Calculated properties

Task: estimate the DFT-PBEsol result for MgPbZnSe3 (P3m1) (remark: doubtful: the gap is so narrow that the bands may be crossed or inverted).
Answer: calculated smallest direct gap 0.865 eV

Q: What does BLYP give for Ru2Ge3 (R-3c) ((10-10) in-plane biaxial strain of +1%, no out-of-plane cell relaxation) (remark: doubtful: the gap is so narrow that the bands may be crossed or inverted)?
A: The calculated smallest direct gap is 0.277 eV.
Measurements on unstrained Ru2Ge3 (tetragonal high-temperature phase, P-4c2) find a band gap of 0.34 eV (high-temperature phase, gap derived from resistivity, resistivity vs temperature).

Q: What does evGW0@r2SCAN give for ordered W0.5Mo0.5Se0.75Te1.25 (Cm) (pressure: 8 GPa)?
A: The calculated smallest direct gap is 1.250 eV.

Task: estimate the B3PW91 result for C11H13ClN2O (P-1) (+1.5% [100] uniaxial strain).
Answer: calculated smallest direct gap 4.574 eV

Q: What does DFT-HSE06 give for CdSnHg4Zn2Te8 (Cm)?
A: The calculated smallest direct gap is 0.677 eV.

Q: What does DD-r2SCANH give for Pb2ScBiO6 (Fm-3m) (cell parameters taken from Ba2ScBiO6)?
A: The calculated smallest direct gap is 3.615 eV.

Q: What does HSE06+D3(BJ) give for C10H8Br2Fe (P21)?
A: The calculated smallest direct gap is 4.870 eV.

Task: estimate the GFN1-xTB (tight binding) result for ZrMo2S8 (P-3m1).
Answer: calculated smallest direct gap 1.130 eV